* tetragonal CdBeSe₂ (I4̄2d), temperature: 300: DFT-PBEsol largest eigenvalue of the κl tensor at 300 K (Peierls–Boltzmann equation, DFT-PBEsol) 8.07 W/(m·K), average κL at 300 K without isotope scattering (PBEsol, phonon BTE) 7.79 W/(m·K), relative contribution of four-phonon processes to the scattering of heat-carrying modes at 300 K, from the Boltzmann transport equation with the PBEsol functional 13.1 %, phonon mean free path at 50% cumulative lattice thermal conductivity at 300 K (BTE, PBEsol) 185.4 nm, κL along a at 300 K (PBEsol, phonon BTE) 8.07 W/(m·K), BTE-calculated LTC parallel to the b axis at 300 K using the PBEsol functional 8.07 W/(m·K)
* tetragonal MgAl₂SiN₄ (I4̄2m), temperature: 300: DFT-PBEsol largest eigenvalue of the κl tensor at 300 K (Peierls–Boltzmann equation, DFT-PBEsol) 111.60 W/(m·K), average κL at 300 K without isotope scattering (PBEsol, phonon BTE) 115.95 W/(m·K), relative contribution of four-phonon processes to the scattering of heat-carrying modes at 300 K, from the Boltzmann transport equation with the PBEsol functional 2.0 %, phonon mean free path at 50% cumulative lattice thermal conductivity at 300 K (BTE, PBEsol) 155.9 nm, κL along a at 300 K (PBEsol, phonon BTE) 111.60 W/(m·K), BTE-calculated LTC parallel to the b axis at 300 K using the PBEsol functional 111.60 W/(m·K)
* triclinic CaNiP₂O₇ (P1̄), temperature: 300: DFT-PBEsol (remark: without scattering by spins) largest eigenvalue of the κl tensor at 300 K (Peierls–Boltzmann equation, DFT-PBEsol) 2.37 W/(m·K), average κL at 300 K without isotope scattering (PBEsol, phonon BTE) 2.01 W/(m·K), κL along a at 300 K (PBEsol, phonon BTE) 1.93 W/(m·K), BTE-calculated LTC parallel to the b axis at 300 K using the PBEsol functional 2.35 W/(m·K), lattice thermal conductivity κl parallel to c at T = 300 K from Boltzmann transport calculations with the PBEsol functional 1.76 W/(m·K)
* tetragonal Zn₃BeO₄ (I4̄2m), temperature: 300: DFT-PBEsol largest eigenvalue of the κl tensor at 300 K (Peierls–Boltzmann equation, DFT-PBEsol) 22.70 W/(m·K), average κL at 300 K without isotope scattering (PBEsol, phonon BTE) 23.69 W/(m·K), relative contribution of four-phonon processes to the scattering of heat-carrying modes at 300 K, from the Boltzmann transport equation with the PBEsol functional 7.1 %, phonon mean free path at 50% cumulative lattice thermal conductivity at 300 K (BTE, PBEsol) 134.1 nm, κL along a at 300 K (PBEsol, phonon BTE) 22.70 W/(m·K), BTE-calculated LTC parallel to the b axis at 300 K using the PBEsol functional 22.70 W/(m·K)
* cubic V₃Al₂O (P4₁32), temperature: 300: DFT-PBEsol (remark: without scattering by electrons; metallic, and in good metals electrons carry most of the heat; the lattice part leaves out scattering by electrons, so may be too high) largest eigenvalue of the κl tensor at 300 K (Peierls–Boltzmann equation, DFT-PBEsol) 4.25 W/(m·K), average κL at 300 K without isotope scattering (PBEsol, phonon BTE) 4.25 W/(m·K), κL along a at 300 K (PBEsol, phonon BTE) 4.25 W/(m·K), BTE-calculated LTC parallel to the b axis at 300 K using the PBEsol functional 4.25 W/(m·K), lattice thermal conductivity κl parallel to c at T = 300 K from Boltzmann transport calculations with the PBEsol functional 4.25 W/(m·K)
* tetragonal Ga₂TeSe₂ (I4₁md), temperature: 300: DFT-PBEsol largest eigenvalue of the κl tensor at 300 K (Peierls–Boltzmann equation, DFT-PBEsol) 1.68 W/(m·K), average κL at 300 K without isotope scattering (PBEsol, phonon BTE) 1.63 W/(m·K), relative contribution of four-phonon processes to the scattering of heat-carrying modes at 300 K, from the Boltzmann transport equation with the PBEsol functional 20.5 %, phonon mean free path at 50% cumulative lattice thermal conductivity at 300 K (BTE, PBEsol) 74.1 nm, κL along a at 300 K (PBEsol, phonon BTE) 1.68 W/(m·K), BTE-calculated LTC parallel to the b axis at 300 K using the PBEsol functional 1.68 W/(m·K)
* TlGaTe2 (I4/mcm), temperature: 300: DFT-PBEsol largest eigenvalue of the κl tensor at 300 K (Peierls–Boltzmann equation, DFT-PBEsol) 1.04 W/(m·K), average κL at 300 K without isotope scattering (PBEsol, phonon BTE) 0.55 W/(m·K), relative contribution of four-phonon processes to the scattering of heat-carrying modes at 300 K, from the Boltzmann transport equation with the PBEsol functional 28.6 %, phonon mean free path at 50% cumulative lattice thermal conductivity at 300 K (BTE, PBEsol) 3.4 nm, κL along a at 300 K (PBEsol, phonon BTE) 0.29 W/(m·K), BTE-calculated LTC parallel to the b axis at 300 K using the PBEsol functional 0.29 W/(m·K) [measured: thermal conductivity = 0.5 W/(m K) (TlSe type)]